Calculations on Zn8(NH2)8ClF7 [P1] with r2SCAN yield a largest longitudinal piezoelectric stress coefficient of 0.77 C/m², a largest longitudinal piezoelectric strain coefficient of 48.8 pC/N, a largest longitudinal piezoelectric voltage coefficient of 612.5 mV m/N, a largest piezoelectric shear coefficient of 46.3 pC/N, a hydrostatic piezoelectric coefficient of 27.2 pC/N and a largest coupling of a longitudinal thickness vibration of 40.0 %. Calculations on calcium pyroniobate (Ca2Nb2O7) [Cc] with r2SCAN yield a largest longitudinal piezoelectric stress coefficient of 5.40 C/m², a largest longitudinal piezoelectric strain coefficient of 32.2 pC/N, a largest longitudinal piezoelectric voltage coefficient of 28.7 mV m/N, a largest piezoelectric shear coefficient of 57.7 pC/N, a hydrostatic piezoelectric coefficient of 7.7 pC/N and a largest coupling of a longitudinal thickness vibration of 10.8 %. With r2SCAN, we obtain for Rb3KBa4Ti4Nb4O24 [R3m] a largest longitudinal piezoelectric stress coefficient of 6.05 C/m², a largest longitudinal piezoelectric voltage coefficient of 157.2 mV m/N, a hydrostatic piezoelectric coefficient of 24.0 pC/N, a largest coupling of a longitudinal thickness vibration of 53.1 %, a least principal strain coefficient in a field along the polar axis of 5.9 pC/N and a largest coupling of a shear thickness vibration of 94.5 %. With r2SCAN+U, we obtain for PbBiFeTiO6 [R3] a largest longitudinal piezoelectric stress coefficient of 8.14 C/m² and a hydrostatic piezoelectric coefficient of 29.6 pC/N. Calculations on kappa-Ga2O3 [Pna21] with PBEsol yield a largest longitudinal piezoelectric stress coefficient of 1.00 C/m², a largest longitudinal piezoelectric strain coefficient of 8.2 pC/N, a largest longitudinal piezoelectric voltage coefficient of 44.8 mV m/N, a largest piezoelectric shear coefficient of 17.6 pC/N, a hydrostatic piezoelectric coefficient of 1.3 pC/N and a largest coupling of a longitudinal thickness vibration of 2.2 %. Calculations on GaAlO3 [Pna21] with r2SCAN yield a largest longitudinal piezoelectric stress coefficient of 0.94 C/m², a largest longitudinal piezoelectric strain coefficient of 3.6 pC/N, a largest longitudinal piezoelectric voltage coefficient of 30.8 mV m/N, a largest piezoelectric shear coefficient of 6.5 pC/N, a hydrostatic piezoelectric coefficient of 1.5 pC/N and a largest coupling of a longitudinal thickness vibration of 2.2 %. Calculations on KNa5(PO4)2 [P21] with r2SCAN yield a largest longitudinal piezoelectric stress coefficient of 0.50 C/m², a largest longitudinal piezoelectric strain coefficient of 12.3 pC/N, a largest longitudinal piezoelectric voltage coefficient of 226.6 mV m/N, a largest piezoelectric shear coefficient of 22.8 pC/N, a hydrostatic piezoelectric coefficient of 1.1 pC/N and a largest coupling of a longitudinal thickness vibration of 6.2 %. With r2SCAN+U, we obtain for Bi2FeScO6 [Pc] a largest longitudinal piezoelectric stress coefficient of 5.15 C/m², a largest longitudinal piezoelectric strain coefficient of 99.3 pC/N, a largest piezoelectric shear coefficient of 179.3 pC/N, a hydrostatic piezoelectric coefficient of 35.7 pC/N and a largest transverse coefficient e31,f of a clamped film of 5.66 C/m².